Computed values

NaAg3HfS4 (sodium silver hafnium sulfide) (space group P-43m, #215) by DFT (PBEsol) -> lattice parameter a 6.017 Å, crystal density 4.980 g cm⁻³, average nearest-neighbor distance ⟨d_NN⟩ 2.494 Å
intermetallic Ni6AgAu (space group P4/mmm, #123), ferromagnetic by DFT (PBEsol) -> lattice parameter a 3.640 Å, cell parameter along the c axis 7.244 Å, crystal density 11.37 g cm⁻³, average nearest-neighbor distance ⟨d_NN⟩ 2.566 Å
intermetallic Pd2Au3In3 (space group P-62m, #189) by DFT (r2SCAN) -> lattice parameter a 7.245 Å, cell parameter along the c axis 3.252 Å, crystal density 12.90 g cm⁻³, average nearest-neighbor distance ⟨d_NN⟩ 2.786 Å
MoW2Al6 (space group C222), at 6 GPa by DFT (r2SCAN) -> lattice parameter a 4.753 Å, b 8.283 Å, cell parameter along the c axis 6.708 Å, crystal density 7.867 g cm⁻³, average nearest-neighbor distance ⟨d_NN⟩ 2.613 Å, average nearest-neighbor distance at the 10-coordinate Mo site 2.694 Å
AgNiO2 (silver nickel oxide) (space group C2/c, #15) by DFT (r2SCAN) -> lattice parameter a 12.64 Å, b 2.915 Å, cell parameter along the c axis 5.227 Å, crystal density 7.234 g cm⁻³, average nearest-neighbor distance ⟨d_NN⟩ 1.937 Å, conventional-cell β 108.7 degrees
In2HfBr2I4 (space group C2/m), +1.5% biaxial strain in the (100) plane by hybrid DFT (HSE06) -> lattice parameter a 13.54 Å, b 8.274 Å, cell parameter along the c axis 8.277 Å, crystal density 4.852 g cm⁻³, average nearest-neighbor distance ⟨d_NN⟩ 2.893 Å, minimum distance from Hf to its nearest neighbors 2.558 Å
RuPd4NiSi3 (space group Amm2) by DFT (PBEsol) -> lattice parameter a 3.625 Å, b 10.66 Å, cell parameter along the c axis 6.198 Å, crystal density 9.288 g cm⁻³, average nearest-neighbor distance ⟨d_NN⟩ 2.360 Å
Cu2MnSiSe4 (space group Pmn21) by DFT (PBEsol) -> lattice parameter a 7.832 Å, b 6.683 Å, cell parameter along the c axis 6.444 Å, crystal density 5.179 g cm⁻³, average nearest-neighbor distance ⟨d_NN⟩ 2.345 Å
intermetallic Ba2Pt (space group R-3m, #166) by DFT (PBEsol) -> lattice parameter a 4.513 Å, cell parameter along the c axis 21.66 Å, crystal density 6.126 g cm⁻³
TiIrSi (titanium iridium silicide) (space group Pnma, #62) by DFT (r2SCAN) -> lattice parameter a 6.263 Å, b 3.855 Å, cell parameter along the c axis 7.208 Å, crystal density 10.23 g cm⁻³, average nearest-neighbor distance ⟨d_NN⟩ 2.483 Å, minimum distance from Ti to its nearest neighbors 2.689 Å
C4 Co1 Cs1 O4 (space group I-4, #82), ε_biax = -1% in the (001) plane by DFT (r2SCAN) -> lattice parameter a 8.244 Å, cell parameter along the c axis 5.370 Å, crystal density 2.765 g cm⁻³, average nearest-neighbor distance ⟨d_NN⟩ 1.423 Å, minimum distance from Co to its nearest neighbors 1.739 Å, largest Co–ligand distance in the first coordination shell 1.739 Å
intermetallic CoNiAl3 (space group Imm2, #44), ε_biax = -0.5% in the (100) plane by DFT (r2SCAN) -> lattice parameter a 2.772 Å, b 3.633 Å, cell parameter along the c axis 12.71 Å, crystal density 5.155 g cm⁻³, average nearest-neighbor distance ⟨d_NN⟩ 2.389 Å, minimum distance from Co to its nearest neighbors 2.381 Å